According to DFT-HSE06, the Cu3Ag2(10-11) surface in No. 166 (d_slab = 7.0 Å) has a theoretical energy band gap of 0.00 eV.
According to DFT-HSE06, Sn2CuAu in No. 164 has a theoretical energy band gap of 0.00 eV.
At the DFT-HSE06 level, the LaMg3Ca2(101) surface in No. 123 (d_slab = 11.1 Å) shows a theoretical energy band gap of 0.00 eV.
At the DFT-HSE06 level, the Al3PtTaTi(110) surface in No. 38 (d_slab = 8.2 Å) shows a theoretical energy band gap of 0.00 eV.